Simulation summary

Formula, Symmetry, Case, Functional, Remark, Result
WMoS2Se2, Pm, -, PBE+D3(BJ), -, unit-cell parameter a 5.563 Å; cell length b 3.215 Å; cell length c 12.45 Å; density 7.487 g/cm3; average distance from each atom to its closest neighbor 2.443 Å; interaxial angle β in the conventional cell 90.01 degrees
monoclinic Ti₃Mo₄, C2/m, "(110) face, 4.2 Å thick", optB88-vdW, doubtful: it includes the strain energy of another functional's geometry, γ_surf 2.64 J/m^2
orthorhombic InGa₂Sb₃, Imm2, "(010) face, 6.7 Å thick", PBE, -, average distance from each atom to its closest neighbor 2.721 Å; vertical distance between the film's topmost and bottommost nuclei 5.179 Å; closest atom–atom distance 2.688 Å
BaSeS, Cc, -, PET-OMat-S (machine-learned potential), -, lowest ω_opt(Γ) (< 0 if imaginary) 49.01 1/cm
monoclinic Hf₄ZrC₅, C2/m, "(110) face, 12.3 Å thick", r²SCAN, doubtful: it includes the strain energy of another functional's geometry, γ_surf 3.79 J/m^2
trigonal Zn₂SSe, P3m1, "neutral Se vacancy (site 2 of 3), 36 atoms/cell", PBEsol, -, mean radial displacement of the defect's first coordination shell (positive outward) -0.345 Å; maximum host-atom displacement 0.522 Å
orthorhombic Ta₂VMn₃Sn₂, Amm2, -, PBE, doubtful: it includes the strain energy of another functional's geometry, ΔE_mix vs. P-6m2 V₃Mn₃Sn₂ and P-6m2 Ta₃Mn₃Sn₂ 10.10 meV/atom
trigonal Ga₂AlSb₃, P3m1, "neutral Al vacancy (site 1 of 2), 36-atom supercell, elemental reference states", PBEsol, doubtful, formation energy 2.04 eV
TaNbS₄, -, ultrathin sheet, LDA, -, density of states within about 0.4 eV of the Fermi energy 0.637 states/eV per atom
rhombohedral Ge₃Si₃N₈, R3, "neutral Ge vacancy, 28-atom supercell, elemental reference states", PBE, doubtful: it includes the strain energy of another functional's geometry, formation energy 7.54 eV
inverse Heusler Mn2RuSi, F-43m, "neutral Mn vacancy (next to 4 Mn and 4 Si), 32-atom cell, from the pure elements", MACE-MPA-0 (machine-learned potential), -, formation energy 1.01 eV
rhombohedral In₃Al₂P₃As₂, R3m, -, PBE, without LO-TO splitting, ω_max(Γ) 419 1/cm
hcp Cu, P6₃/mmc, -, r²SCAN, -, density of states within about 0.2 eV of the Fermi energy 0.308 states/eV per atom; average electron speed at the Fermi level 10.11 10⁵ m/s
Ti2CSi, Pmc21, "(010) surface, 4.7 Å film", r²SCAN, -, γ_surf 2.25 J/m^2
rhombohedral NiAl₃, R-3m, "(11-20) face, 8.6 Å thick", PBE, -, average distance from each atom to its closest neighbor 2.494 Å; vertical distance between the film's topmost and bottommost nuclei 7.127 Å; closest atom–atom distance 2.328 Å
trigonal GaAlN₂, P3m1, "(11-20) face, 7.9 Å thick", HSE06@PBE, -, ionization potential 6.59 eV